Calculations on the reaction SiH2(OH)-SiH2SiH3 + OH⁻ (Si-Si cleavage, aqueous, Si cluster model) (3 extra explicit H2O, [etchant] = 1 M, associative pathway) with r²SCAN-D4/SMD//B3LYP-D4 (remark: this method missed its lab check) yield a Gibbs free energy of the reactant complex relative to the separated reactants at 25 °C of -20.2 kJ mol⁻¹, a Gibbs free energy change at 25 °C from the separated reactants to transition state 1 (Si-O bond-forming step) of 29.1 kJ mol⁻¹, a Gibbs energy change from the separated reactants to the first intermediate (adduct) at 25 °C of 14.2 kJ mol⁻¹, a ΔG of the second intermediate vs. separated reactants (bond broken, new group bound to the center, 25 °C) of -20.6 kJ mol⁻¹, a Gibbs free energy of TS3 (H transfer) relative to the separated reactants at 25 °C of -21.8 kJ mol⁻¹ and a relative Gibbs energy of the post-reaction complex (25 °C, separated reactants as zero) of -101.0 kJ mol⁻¹.
With PBE0-D3(BJ), we obtain for the gas-phase reaction Pb(NH2)4 → Pb(NH2)3 + NH2 a Pb-N bond distance to the departing ligand in the reactant complex of 2.130 Å, a total Wiberg-Mayer bond order to the leaving ligand of 0.80, a compliance-based force constant of the bond that breaks of 210 N/m, a sum of Bader atomic charges over the leaving ligand in the reactant of -0.43 e and a ΔE_elec for dissociation into unrelaxed fragments of 236 kJ mol⁻¹.
Calculations on dissociation of adsorbed H2 into 2 adsorbed H atoms on Mo(110) with r²SCAN+rVV10//rev-vdW-DF2 (remark: not checked against measurements) yield a reaction energy with each species adsorbed separately of -1.13 eV.
Calculations on Zn on Ga's site in beta-Ga2O3 (C2/m) (charge 0, spin 1/2, on the Ga site with 4 O at a mean 1.84 Å, about Cs symmetry) with PBEsol on HSE06 geometries yield a summed spin population Σρ(Ga) of -0.01 electrons, a summed spin population Σρ(O) of 0.97 electrons and a summed spin population Σρ(Zn) of 0.04 electrons.